DFT results

Sn at the hcp Ru (21-31) twin grain boundary, one solute atom per 0.93 nm²; DFT-r2SCAN (remark: this method missed its lab check); segregation energy at the most stable site, relative to a substitutional site in bulk Ru (negative = favorable segregation) -1.15 eV
Al impurity at the coincidence-matched Ru(0001)/bilayer-graphene heterointerface, one solute atom per 0.82 nm², matched at 13:16 surface cells, rotated by 13.9°, graphene strained by -1% and -1%; r²SCAN+rVV10 (remark: not checked against measurements; an idealized interface, with no sites tried inside the graphene); segregation energy at the most stable site, relative to a substitutional site in bulk Ru (negative = favorable segregation) -0.91 eV